Relaxed structures from a DFT study of Zr(CH3CH(CH2)CH3)Cp2Cl adsorbed on Al-terminated D023-ZrAl3(110)

They can include metastable forms and reference structures, such as a clean host or a free molecule. Learned potentials proposed many of the starting structures, and made any amorphous part.

A slab (Al110C14ClH19Zr31, net moment 0.8 μB), relaxed in rev-vdW-DF2 with the first 80 atoms held:
175
Lattice="16.5987 0 0 -7.5872 14.7631 0 0 0 30" pbc="T T F"
Al 8.299 0 6
Al 15.389 0.738 6
Al 5.881 1.476 6
Al 12.971 2.215 6
Al 3.462 2.953 6
Al 10.552 3.691 6
Al 1.044 4.429 6
Al 8.134 5.167 6
Al -1.375 5.905 6
Al 5.715 6.643 6
Al -3.794 7.382 6
Al 3.296 8.12 6
Al 10.386 8.858 6
Al 0.878 9.596 6
Al 7.968 10.334 6
Al -1.541 11.072 6
Al 5.549 11.81 6
Al -3.959 12.549 6
Al 3.131 13.287 6
Al -6.378 14.025 6
Al 3.546 0.37 7.417
Zr 10.692 1.2 7.417
Zr 1.07 1.753 7.417
Al 8.216 2.583 7.417
Al -1.292 3.323 7.417
Zr 5.854 4.153 7.417
Zr 12.831 4.705 7.417
Al 3.379 5.535 7.417
Al 10.47 6.275 7.417
Zr 1.017 7.105 7.417
Zr 7.994 7.658 7.417
Al -1.458 8.488 7.417
Al 5.633 9.228 7.417
Zr -3.82 10.058 7.417
Zr 3.157 10.611 7.417
Al 10.303 11.441 7.417
Al 0.796 12.181 7.417
Zr 7.942 13.011 7.417
Zr -1.68 13.563 7.417
Al 5.466 14.393 7.417
Al 8.299 0 8.834
Al 15.389 0.738 8.834
Al 5.881 1.476 8.834
Al 12.971 2.215 8.834
Al 3.462 2.953 8.834
Al 10.552 3.691 8.834
Al 1.044 4.429 8.834
Al 8.134 5.167 8.834
Al -1.375 5.905 8.834
Al 5.715 6.643 8.834
Al -3.794 7.382 8.834
Al 3.296 8.12 8.834
Al 10.386 8.858 8.834
Al 0.878 9.596 8.834
Al 7.968 10.334 8.834
Al -1.541 11.072 8.834
Al 5.549 11.81 8.834
Al -3.959 12.549 8.834
Al 3.131 13.287 8.834
Al -6.378 14.025 8.834
Zr 3.488 0.276 10.25
Al 10.634 1.106 10.25
Al 1.127 1.846 10.25
Zr 8.273 2.676 10.25
Zr -1.349 3.229 10.25
Al 5.797 4.059 10.25
Al 12.889 4.799 10.25
Zr 3.436 5.629 10.25
Zr 10.413 6.182 10.25
Al 0.96 7.012 10.25
Al 8.051 7.752 10.25
Zr -1.401 8.582 10.25
Zr 5.576 9.134 10.25
Al -3.877 9.964 10.25
Al 3.214 10.704 10.25
Zr 10.36 11.534 10.25
Zr 0.738 12.087 10.25
Al 7.885 12.917 10.25
Al -1.623 13.657 10.25
Zr 5.523 14.487 10.25
Al 8.297 -0.001 11.583
Al 5.882 1.477 11.581
Al 3.46 2.95 11.581
Al 1.042 4.433 11.582
Al -1.376 5.907 11.584
Al -3.792 7.381 11.583
Al 10.39 8.858 11.58
Al 7.97 10.338 11.561
Al 5.547 11.807 11.611
Al 3.127 13.287 11.569
Al 15.37 0.744 11.724
Al 12.988 2.201 11.725
Al 10.54 3.697 11.721
Al 8.159 5.152 11.719
Al 5.72 6.642 11.689
Al 3.319 8.11 11.725
Al 0.863 9.603 11.708
Al -1.528 11.065 11.72
Al -3.979 12.56 11.721
Al -6.366 14.015 11.721
Zr 5.849 4.132 13.041
Zr 8.016 7.671 13.043
Zr 3.146 10.62 13.033
Zr 7.931 12.991 13.048
Zr -1.683 13.58 13.05
Zr 10.684 1.186 13.054
Zr 1.072 1.765 13.054
Zr 12.841 4.713 13.053
Zr 1.02 7.114 13.061
Zr -3.829 10.048 13.05
Al 3.492 0.297 13.41
Al 8.263 2.654 13.401
Al -1.341 3.24 13.42
Al 10.43 6.195 13.404
Al -1.416 8.567 13.39
Al 5.557 9.139 13.414
Al 10.352 11.518 13.404
Al 0.733 12.11 13.377
Al 5.501 14.435 13.427
Al 3.452 5.677 13.468
Al 5.878 1.477 14.232
Al 3.459 2.969 14.225
Al 1.054 4.439 14.224
Al -1.363 5.909 14.228
Al -3.787 7.381 14.233
Al 10.394 8.853 14.231
Al 7.975 10.331 14.19
Al 3.109 13.266 14.2
Al 0.706 14.76 14.234
Al 5.522 11.774 14.359
Al 5.781 6.614 14.477
Al 0.845 9.623 14.506
Al -1.539 11.073 14.55
Al 15.368 0.729 14.556
Al 12.978 2.198 14.557
Al 10.544 3.693 14.557
Al 8.157 5.149 14.554
Al -3.974 12.557 14.556
Al -6.377 14.013 14.556
Al 3.303 8.179 14.78
H 3.202 5.619 16.566
H 1.111 7.039 16.678
C 3.595 8.418 16.842
Cl 5.724 11.678 16.786
H 4.702 8.449 16.9
H 3.134 9.431 16.887
H 1.538 10.9 17.384
H 3.149 13.033 17.515
C 3.499 5.988 17.563
H 4.6 5.952 17.604
C 1.421 7.392 17.675
C 2.948 7.398 17.799
H 0.989 8.396 17.813
H 7.303 9.051 17.762
C 2.139 11.185 18.249
H 3.107 5.283 18.313
C 2.969 12.325 18.322
H 0.974 6.722 18.426
Zr 4.515 10.314 18.595
C 6.762 9.208 18.694
H 5.619 7.299 18.935
H 3.183 7.668 18.85
C 5.873 8.287 19.308
H 7.421 11.26 19.319
C 6.821 10.375 19.512
C 2.207 10.5 19.499
C 3.571 12.361 19.608
H 1.649 9.608 19.774
H 4.251 13.127 19.972
C 3.079 11.241 20.344
C 5.357 8.885 20.483
C 5.953 10.173 20.615
H 4.644 8.434 21.17
H 5.784 10.876 21.426
H 3.306 11.008 21.38

A slab (Al110C14ClH19Zr31), relaxed in rev-vdW-DF2 with the first 80 atoms held:
175
Lattice="16.5987 0 0 -7.5872 14.7631 0 0 0 30" pbc="T T F"
Al 8.299 0 6
Al 15.389 0.738 6
Al 5.881 1.476 6
Al 12.971 2.215 6
Al 3.462 2.953 6
Al 10.552 3.691 6
Al 1.044 4.429 6
Al 8.134 5.167 6
Al -1.375 5.905 6
Al 5.715 6.643 6
Al -3.794 7.382 6
Al 3.296 8.12 6
Al 10.386 8.858 6
Al 0.878 9.596 6
Al 7.968 10.334 6
Al -1.541 11.072 6
Al 5.549 11.81 6
Al -3.959 12.549 6
Al 3.131 13.287 6
Al -6.378 14.025 6
Al 3.546 0.37 7.417
Zr 10.692 1.2 7.417
Zr 1.07 1.753 7.417
Al 8.216 2.583 7.417
Al -1.292 3.323 7.417
Zr 5.854 4.153 7.417
Zr 12.831 4.705 7.417
Al 3.379 5.535 7.417
Al 10.47 6.275 7.417
Zr 1.017 7.105 7.417
Zr 7.994 7.658 7.417
Al -1.458 8.488 7.417
Al 5.633 9.228 7.417
Zr -3.82 10.058 7.417
Zr 3.157 10.611 7.417
Al 10.303 11.441 7.417
Al 0.796 12.181 7.417
Zr 7.942 13.011 7.417
Zr -1.68 13.563 7.417
Al 5.466 14.393 7.417
Al 8.299 0 8.834
Al 15.389 0.738 8.834
Al 5.881 1.476 8.834
Al 12.971 2.215 8.834
Al 3.462 2.953 8.834
Al 10.552 3.691 8.834
Al 1.044 4.429 8.834
Al 8.134 5.167 8.834
Al -1.375 5.905 8.834
Al 5.715 6.643 8.834
Al -3.794 7.382 8.834
Al 3.296 8.12 8.834
Al 10.386 8.858 8.834
Al 0.878 9.596 8.834
Al 7.968 10.334 8.834
Al -1.541 11.072 8.834
Al 5.549 11.81 8.834
Al -3.959 12.549 8.834
Al 3.131 13.287 8.834
Al -6.378 14.025 8.834
Zr 3.488 0.276 10.25
Al 10.634 1.106 10.25
Al 1.127 1.846 10.25
Zr 8.273 2.676 10.25
Zr -1.349 3.229 10.25
Al 5.797 4.059 10.25
Al 12.889 4.799 10.25
Zr 3.436 5.629 10.25
Zr 10.413 6.182 10.25
Al 0.96 7.012 10.25
Al 8.051 7.752 10.25
Zr -1.401 8.582 10.25
Zr 5.576 9.134 10.25
Al -3.877 9.964 10.25
Al 3.214 10.704 10.25
Zr 10.36 11.534 10.25
Zr 0.738 12.087 10.25
Al 7.885 12.917 10.25
Al -1.623 13.657 10.25
Zr 5.523 14.487 10.25
Al 8.299 0.001 11.583
Al 5.882 1.476 11.583
Al 3.462 2.952 11.584
Al 1.041 4.426 11.583
Al -1.377 5.906 11.582
Al -3.795 7.381 11.579
Al 10.387 8.857 11.579
Al 7.968 10.334 11.576
Al 5.55 11.815 11.581
Al 3.129 13.288 11.582
Al 15.375 0.748 11.721
Al 12.989 2.203 11.722
Al 10.538 3.699 11.719
Al 8.152 5.157 11.719
Al 5.703 6.65 11.706
Al 3.3 8.117 11.702
Al 0.857 9.61 11.72
Al -1.526 11.064 11.722
Al -3.976 12.559 11.723
Al -6.361 14.016 11.722
Zr 5.854 4.146 13.049
Zr 12.841 4.715 13.049
Zr 1.002 7.093 13.045
Zr 3.162 10.63 13.047
Zr 10.688 1.188 13.052
Zr 1.078 1.763 13.053
Zr 7.993 7.66 13.061
Zr -3.827 10.047 13.051
Zr 7.937 13.001 13.052
Zr -1.674 13.575 13.054
Al 3.5 0.294 13.409
Al 8.267 2.659 13.4
Al -1.337 3.246 13.406
Al 3.441 5.632 13.424
Al 10.424 6.195 13.392
Al -1.413 8.567 13.405
Al 5.572 9.126 13.432
Al 10.355 11.522 13.41
Al 0.747 12.106 13.405
Al 5.515 14.472 13.408
Al 8.3 0.003 14.232
Al 5.882 1.485 14.231
Al 3.466 2.961 14.232
Al 1.049 4.43 14.23
Al -1.377 5.905 14.233
Al 12.803 7.381 14.225
Al 10.382 8.854 14.221
Al 7.966 10.336 14.21
Al 5.552 11.808 14.226
Al 3.131 13.289 14.233
Al 10.547 3.695 14.548
Al 8.16 5.154 14.541
Al 3.264 8.135 14.502
Al 15.379 0.746 14.558
Al 12.983 2.211 14.559
Al 5.721 6.625 14.619
Al 0.86 9.607 14.555
Al -1.533 11.067 14.559
Al -3.968 12.555 14.562
Al -6.364 14.019 14.559
H 5.733 9.316 16.446
H 11.077 6.41 16.65
H 8.594 7.442 16.967
Cl 5.35 6.254 17.079
H 10.57 8.95 17.194
H 8.228 9.82 17.328
C 6.028 9.475 17.483
C 11.108 6.248 17.741
H 10.823 5.199 17.922
H 8.517 5.922 17.878
C 7.339 9.734 17.947
C 8.708 7.015 17.989
H 12.15 6.383 18.074
C 10.637 8.659 18.258
C 10.157 7.218 18.454
H 11.691 8.766 18.557
H 4.085 9.264 18.579
C 5.158 9.443 18.61
H 10.046 9.379 18.841
Zr 6.667 7.455 18.854
H 6.994 4.308 19.35
C 7.291 9.845 19.362
H 10.22 6.998 19.538
C 5.937 9.69 19.766
H 4.552 5.294 19.9
C 6.783 5.172 19.977
H 8.135 10.041 20.019
C 5.495 5.692 20.264
H 8.82 5.85 20.599
C 7.745 5.994 20.616
H 5.568 9.747 20.787
C 5.657 6.847 21.065
C 7.053 7.038 21.282
H 4.855 7.466 21.456
H 7.506 7.832 21.871

A slab (Al110C14ClH19Zr31, net moment 0.8 μB), relaxed in rev-vdW-DF2 with the first 80 atoms held:
175
Lattice="16.5987 0 0 -7.5872 14.7631 0 0 0 30" pbc="T T F"
Al 8.299 0 6
Al 15.389 0.738 6
Al 5.881 1.476 6
Al 12.971 2.215 6
Al 3.462 2.953 6
Al 10.552 3.691 6
Al 1.044 4.429 6
Al 8.134 5.167 6
Al -1.375 5.905 6
Al 5.715 6.643 6
Al -3.794 7.382 6
Al 3.296 8.12 6
Al 10.386 8.858 6
Al 0.878 9.596 6
Al 7.968 10.334 6
Al -1.541 11.072 6
Al 5.549 11.81 6
Al -3.959 12.549 6
Al 3.131 13.287 6
Al -6.378 14.025 6
Al 3.546 0.37 7.417
Zr 10.692 1.2 7.417
Zr 1.07 1.753 7.417
Al 8.216 2.583 7.417
Al -1.292 3.323 7.417
Zr 5.854 4.153 7.417
Zr 12.831 4.705 7.417
Al 3.379 5.535 7.417
Al 10.47 6.275 7.417
Zr 1.017 7.105 7.417
Zr 7.994 7.658 7.417
Al -1.458 8.488 7.417
Al 5.633 9.228 7.417
Zr -3.82 10.058 7.417
Zr 3.157 10.611 7.417
Al 10.303 11.441 7.417
Al 0.796 12.181 7.417
Zr 7.942 13.011 7.417
Zr -1.68 13.563 7.417
Al 5.466 14.393 7.417
Al 8.299 0 8.834
Al 15.389 0.738 8.834
Al 5.881 1.476 8.834
Al 12.971 2.215 8.834
Al 3.462 2.953 8.834
Al 10.552 3.691 8.834
Al 1.044 4.429 8.834
Al 8.134 5.167 8.834
Al -1.375 5.905 8.834
Al 5.715 6.643 8.834
Al -3.794 7.382 8.834
Al 3.296 8.12 8.834
Al 10.386 8.858 8.834
Al 0.878 9.596 8.834
Al 7.968 10.334 8.834
Al -1.541 11.072 8.834
Al 5.549 11.81 8.834
Al -3.959 12.549 8.834
Al 3.131 13.287 8.834
Al -6.378 14.025 8.834
Zr 3.488 0.276 10.25
Al 10.634 1.106 10.25
Al 1.127 1.846 10.25
Zr 8.273 2.676 10.25
Zr -1.349 3.229 10.25
Al 5.797 4.059 10.25
Al 12.889 4.799 10.25
Zr 3.436 5.629 10.25
Zr 10.413 6.182 10.25
Al 0.96 7.012 10.25
Al 8.051 7.752 10.25
Zr -1.401 8.582 10.25
Zr 5.576 9.134 10.25
Al -3.877 9.964 10.25
Al 3.214 10.704 10.25
Zr 10.36 11.534 10.25
Zr 0.738 12.087 10.25
Al 7.885 12.917 10.25
Al -1.623 13.657 10.25
Zr 5.523 14.487 10.25
Al 8.298 0.001 11.583
Al 5.883 1.476 11.584
Al 3.466 2.953 11.583
Al 1.042 4.425 11.581
Al -1.375 5.906 11.58
Al -3.793 7.38 11.582
Al 10.389 8.856 11.565
Al 7.967 10.332 11.612
Al 5.551 11.816 11.564
Al 3.128 13.29 11.58
Al 15.375 0.745 11.721
Al 12.989 2.202 11.721
Al 10.54 3.698 11.719
Al 8.147 5.157 11.713
Al 5.697 6.659 11.726
Al 3.291 8.125 11.682
Al 0.852 9.612 11.719
Al -1.529 11.064 11.721
Al -3.979 12.558 11.725
Al -6.364 14.011 11.724
Zr 12.847 4.71 13.049
Zr 1 7.089 13.036
Zr 8.009 7.654 13.032
Zr 3.158 10.636 13.041
Zr 7.929 12.993 13.05
Zr 10.687 1.186 13.05
Zr 1.079 1.76 13.054
Zr 5.861 4.159 13.066
Zr -3.828 10.045 13.052
Zr -1.677 13.575 13.053
Al 3.495 0.289 13.421
Al 8.268 2.659 13.394
Al -1.332 3.243 13.409
Al 10.433 6.184 13.383
Al -1.416 8.562 13.399
Al 5.589 9.12 13.413
Al 10.324 11.489 13.423
Al 0.743 12.107 13.405
Al 5.511 14.471 13.403
Al 3.472 5.664 13.465
Al 8.297 0.005 14.233
Al 5.88 1.489 14.228
Al 3.464 2.967 14.225
Al 1.059 4.434 14.225
Al -1.373 5.904 14.232
Al -3.791 7.374 14.232
Al 10.384 8.828 14.196
Al 5.546 11.812 14.19
Al 3.124 13.289 14.232
Al 7.944 10.301 14.359
Al 10.554 3.691 14.549
Al 8.171 5.154 14.522
Al 3.236 8.163 14.457
Al 15.377 0.735 14.556
Al 12.985 2.205 14.556
Al 0.851 9.606 14.555
Al -1.534 11.065 14.557
Al -3.978 12.547 14.557
Al -6.375 14 14.556
Al 5.772 6.679 14.781
H 3.289 5.824 16.577
H 5.303 4.304 16.685
C 5.824 7.093 16.837
H 5.422 8.13 16.8
Cl 8.078 10.277 16.793
H 6.925 7.069 16.968
H 3.858 9.691 17.253
H 5.545 11.757 17.416
C 3.551 6.219 17.573
H 3.158 7.247 17.636
C 5.553 4.713 17.677
H 6.645 4.627 17.787
C 5.064 6.16 17.8
H 9.567 7.693 17.885
C 4.439 9.96 18.135
C 5.309 11.068 18.224
H 3.019 5.609 18.321
H 5.08 4.075 18.44
Zr 6.764 8.995 18.584
H 5.243 6.478 18.849
C 8.982 7.847 18.79
H 7.805 5.954 18.951
C 8.05 6.935 19.347
C 4.433 9.291 19.396
H 9.635 9.886 19.47
C 5.867 11.099 19.53
C 9.011 9.009 19.62
H 3.829 8.428 19.664
H 6.566 11.841 19.908
C 5.303 10.011 20.263
C 7.477 7.529 20.497
C 8.083 8.807 20.673
H 6.724 7.08 21.142
H 5.478 9.786 21.311
H 7.884 9.502 21.484

A slab (Al110C14ClH19Zr31), relaxed in rev-vdW-DF2 with the first 80 atoms held:
175
Lattice="16.5987 0 0 -7.5872 14.7631 0 0 0 30" pbc="T T F"
Al 8.299 0 6
Al 15.389 0.738 6
Al 5.881 1.476 6
Al 12.971 2.215 6
Al 3.462 2.953 6
Al 10.552 3.691 6
Al 1.044 4.429 6
Al 8.134 5.167 6
Al -1.375 5.905 6
Al 5.715 6.643 6
Al -3.794 7.382 6
Al 3.296 8.12 6
Al 10.386 8.858 6
Al 0.878 9.596 6
Al 7.968 10.334 6
Al -1.541 11.072 6
Al 5.549 11.81 6
Al -3.959 12.549 6
Al 3.131 13.287 6
Al -6.378 14.025 6
Al 3.546 0.37 7.417
Zr 10.692 1.2 7.417
Zr 1.07 1.753 7.417
Al 8.216 2.583 7.417
Al -1.292 3.323 7.417
Zr 5.854 4.153 7.417
Zr 12.831 4.705 7.417
Al 3.379 5.535 7.417
Al 10.47 6.275 7.417
Zr 1.017 7.105 7.417
Zr 7.994 7.658 7.417
Al -1.458 8.488 7.417
Al 5.633 9.228 7.417
Zr -3.82 10.058 7.417
Zr 3.157 10.611 7.417
Al 10.303 11.441 7.417
Al 0.796 12.181 7.417
Zr 7.942 13.011 7.417
Zr -1.68 13.563 7.417
Al 5.466 14.393 7.417
Al 8.299 0 8.834
Al 15.389 0.738 8.834
Al 5.881 1.476 8.834
Al 12.971 2.215 8.834
Al 3.462 2.953 8.834
Al 10.552 3.691 8.834
Al 1.044 4.429 8.834
Al 8.134 5.167 8.834
Al -1.375 5.905 8.834
Al 5.715 6.643 8.834
Al -3.794 7.382 8.834
Al 3.296 8.12 8.834
Al 10.386 8.858 8.834
Al 0.878 9.596 8.834
Al 7.968 10.334 8.834
Al -1.541 11.072 8.834
Al 5.549 11.81 8.834
Al -3.959 12.549 8.834
Al 3.131 13.287 8.834
Al -6.378 14.025 8.834
Zr 3.488 0.276 10.25
Al 10.634 1.106 10.25
Al 1.127 1.846 10.25
Zr 8.273 2.676 10.25
Zr -1.349 3.229 10.25
Al 5.797 4.059 10.25
Al 12.889 4.799 10.25
Zr 3.436 5.629 10.25
Zr 10.413 6.182 10.25
Al 0.96 7.012 10.25
Al 8.051 7.752 10.25
Zr -1.401 8.582 10.25
Zr 5.576 9.134 10.25
Al -3.877 9.964 10.25
Al 3.214 10.704 10.25
Zr 10.36 11.534 10.25
Zr 0.738 12.087 10.25
Al 7.885 12.917 10.25
Al -1.623 13.657 10.25
Zr 5.523 14.487 10.25
Al 8.302 0 11.581
Al 5.884 1.479 11.584
Al 3.462 2.954 11.585
Al 1.043 4.43 11.583
Al -1.375 5.905 11.583
Al -3.793 7.38 11.583
Al 10.386 8.854 11.579
Al 7.967 10.336 11.584
Al 5.549 11.812 11.586
Al 3.133 13.287 11.584
Al 15.372 0.747 11.716
Al 12.986 2.205 11.721
Al 10.534 3.702 11.722
Al 8.148 5.158 11.721
Al 5.698 6.653 11.722
Al 3.313 8.11 11.723
Al 0.863 9.605 11.722
Al -1.521 11.059 11.716
Al -3.965 12.552 11.702
Al -6.364 14.017 11.709
Zr 1.07 1.756 13.049
Zr -3.825 10.041 13.046
Zr -1.665 13.576 13.037
Zr 10.682 1.19 13.052
Zr 5.847 4.143 13.054
Zr 12.835 4.718 13.051
Zr 1.011 7.093 13.053
Zr 8 7.669 13.052
Zr 3.164 10.621 13.054
Zr 7.943 13.01 13.063
Al 3.487 0.279 13.433
Al 8.261 2.66 13.407
Al -1.343 3.245 13.4
Al 3.425 5.611 13.409
Al 10.421 6.197 13.406
Al -1.411 8.559 13.398
Al 5.585 9.15 13.409
Al 10.362 11.54 13.425
Al 0.749 12.102 13.405
Al 5.509 14.471 13.396
Al 8.299 0 14.231
Al 5.877 1.473 14.232
Al 3.458 2.946 14.234
Al 1.043 4.419 14.231
Al -1.375 5.901 14.233
Al -3.794 7.381 14.235
Al 10.384 8.858 14.224
Al 7.973 10.336 14.23
Al 5.556 11.814 14.234
Al 3.132 13.288 14.235
Al 15.362 0.752 14.534
Al -1.528 11.058 14.541
Al -3.926 12.542 14.5
Al 12.976 2.211 14.551
Al 10.54 3.698 14.557
Al 8.144 5.16 14.557
Al 5.702 6.651 14.557
Al 3.307 8.113 14.559
Al 0.867 9.601 14.558
Al -6.374 14.039 14.633
H 10.685 11.13 16.347
H -0.734 12.388 17.067
Cl -6.32 14.516 17.111
H -3.365 12.157 17.257
C 10.467 11.053 17.413
H 8.441 11.986 17.563
H -0.864 14.049 17.675
H -3.334 13.86 17.762
C -0.781 12.996 17.987
C 9.284 11.504 18.055
H -4.3 10.057 18.213
C -3.311 12.812 18.152
H -1.851 10.448 18.406
C -5.272 10.503 18.396
H 0.173 12.867 18.524
C -1.973 12.574 18.858
Zr -5.441 12.976 18.905
C -1.824 11.112 19.287
C 9.419 11.257 19.442
H 1.837 1.332 19.543
C 10.689 10.642 19.656
H -0.863 10.943 19.797
H -1.939 13.198 19.77
H 4.306 0.357 19.972
H -2.633 10.803 19.968
C 2.081 0.444 20.118
H 8.681 11.488 20.206
C -4.21 14.693 20.343
H 11.086 10.309 20.612
C -6.442 14.334 20.74
H 9.076 14.455 20.747
C -4.332 13.503 21.11
H -3.513 12.868 21.439
C -5.709 13.294 21.373
H -6.13 12.479 21.954
